1. rearranged form of amorphous Si3N4 with NH2 and NH, then modified (added HF: 5.2 per nm²), recoil ejection of SiF(NH2)2 from the surface, kick along the outward normal to the group SiF(NH2)2 as a whole, which has 1 Si-N bond to the surface and whose Si lies 1.87 Å below the highest atom, 1.16 nm² cell at 0 K, one trajectory after a recoil of 11.61 eV: r²SCAN molecular dynamics (remark: a learned potential made the glass) potential energy change ΔV at 10.3 fs along the trajectory 1.29 eV, potential energy change ΔV at 20.78 fs along the trajectory 2.80 eV, potential energy change ΔV at 32.55 fs along the trajectory 4.35 eV, potential energy change ΔV at 47.55 fs along the trajectory 6.06 eV, potential energy change ΔV at 65.55 fs along the trajectory 7.05 eV, potential energy change ΔV at 91.05 fs along the trajectory 8.31 eV
2. TiN/o-Hf0.5Zr0.5O2/TiN stack in short circuit ((001)-oriented Pca2_1 film, Ti-terminated (111) electrodes), 8 cation planes thick, ordered alloy, rock-salt TiN strained to fit the film, abrupt single-domain model, polarization counted from cubic fluorite, polarized from bottom to top, with one added H atom in the bottom electrode, one per 79 Å², neutral cell, planes counted from the interface that the polarization points away from: r²SCAN+rVV10 (remark: not checked against measurements; the film became distorted at an interface) mean Bader charge per cation in cation plane 1 2.18 e, mean Bader charge per cation in cation plane 2 2.67 e, mean Bader charge per cation in cation plane 3 2.67 e, mean Bader charge per cation in cation plane 4 2.67 e, mean Bader charge per cation in cation plane 5 2.67 e, mean Bader charge per cation in cation plane 6 2.63 e